Q: What does DFT-r2SCAN give for InN5TiZr2 (space group Cmc21)?
A: The V/N is 11.7 Å^3/atom.